| compound | symmetry | system | method | remark | result |
|---|---|---|---|---|---|
| tetragonal LiZn₂AlS₄ | I-42m | - | r2SCAN meta-GGA | - | hole mass (harmonic mean over directions) 0.739 m_e |
| NaIBr2 | P63/mmc | - | DFT-LDA | - | hole mass (harmonic mean over directions) 1.181 m_e; elastic constant C11 16.73 GPa; elastic constant C12 12.35 GPa; elastic constant C13 19.59 GPa; elastic constant C33 73.38 GPa |
| LuH2I | R-3m | - | r2SCAN+D3(BJ) | - | hole mass (harmonic mean over directions) 0.376 m_e |
| monoclinic Au₃Al₂RhS₆ | C2/m | - | DFT (PBEsol) | - | hole mass (harmonic mean over directions) 0.600 m_e; shear modulus (Hill average) 33.75 GPa; Young's modulus (Hill average) 90.52 GPa; highest zone-centre vibration of the computed cell 447.3 cm⁻¹; energy of mixing from AuRhS2 and AuAlS2 in the R-3m structure -34.08 meV/atom; Poisson's ratio (Hill average) 0.341 |
| tetragonal TiSiS₄ | I4₁/amd | - | r2SCAN meta-GGA | - | hole mass (harmonic mean over directions) 0.984 m_e; highest zone-centre vibration of the computed cell 592.9 cm⁻¹ |
| tetragonal Ta₂Nb₂Co₄SiGe₃ | I-42m | - | mBJ | doubtful | hole mass (harmonic mean over directions) 0.603 m_e |
| tetragonal Ba₃Ca₂Bi₂O₂ | P-4m2 | - | vdW-DF3-opt2 | - | hole mass (harmonic mean over directions) 0.163 m_e |
| tetragonal RbCsZnO₂ | I4mm | - | HSE06 hybrid DFT | doubtful | hole mass (harmonic mean over directions) 1.964 m_e |
| MgHgO2 | R-3m | - | DFT-LDA | - | hole mass (harmonic mean over directions) 1.298 m_e |
| cubic GeSi₇C₈ | F-43m | - | DFT (PBEsol) | - | hole mass (harmonic mean over directions) 0.512 m_e; shear modulus (Hill average) 181.6 GPa; Young's modulus (Hill average) 425.9 GPa; elastic constant C11 381.1 GPa; elastic constant C12 134.7 GPa |
| Sn2HfSiO8 | Cmm2 | - | r2SCAN meta-GGA | - | hole mass (harmonic mean over directions) 1.720 m_e |
| rhombohedral La₃MoO₆ | R-3 | - | r2SCAN meta-GGA | not the ground state; doubtful | hole mass (harmonic mean over directions) 3.903 m_e |
| Na2Mg2SbAs | P4/nmm | 2 + 2 superlattice | DFT (PBEsol) | doubtful | hole mass (harmonic mean over directions) 0.439 m_e |
| ZnCN2 | R-3m | - | LAK | doubtful | hole mass (harmonic mean over directions) 0.884 m_e |
| monoclinic Li₂AgPSeS₃ | Cm | - | DFT (PBEsol) | - | hole mass (harmonic mean over directions) 1.061 m_e; shear modulus (Hill average) 13.26 GPa; Young's modulus (Hill average) 35.86 GPa; highest zone-centre vibration of the computed cell 520.8 cm⁻¹; energy of mixing from Li2AgPS4 and Li2AgPSe4 in the I-42m structure 1.573 meV/atom; Poisson's ratio (Hill average) 0.352 |
| tetragonal PbGaAlTe₄ | P4/nbm | - | r2SCAN meta-GGA | - | hole mass (harmonic mean over directions) 0.572 m_e |